Computed values

Within r²SCAN, an O atom (bonded to 1 In, 1 Ga and 1 Zn at 1.81 to 2.16 Å) in amorphous InGaZnO4 of low density (5.53 g/cm³) (defect-free, quenched sample 1) (remark: such values missed their lab check; a learned potential made the glass; the sign means little, as η is near 1) is found to have a nuclear quadrupole coupling constant C_Q of ¹⁷O of -3.41 MHz and an asymmetry η_Q of the quadrupole coupling tensor of 0.94.